Calculated properties

a mean-field microkinetic model on rev-vdW-DF2 (worse than guessing on published processes) predicts that thermal-mode ALD Mo on Mo(110) (precursor: Mo(CO)6, co-reactant: O3) (doses: 10 Pa for 2 s then 100 Pa for 10 s, with 5 s purges) (remark: this model missed its lab check; the model has no sink for the precursor's carbon, so any that stays limits growth; saturation is unsure, as dense layers rebuild the surface; unlimited, CVD-like growth from an endless supply of gas, with solid C favoured) has a net growth per cycle (GPC) of Mo at 400 °C of 120000 atoms/nm².